Simulation summary

According to r²SCAN+rVV10, PdV2S6 in C2/m has a cell volume per atom of 17.6 Å^3/atom.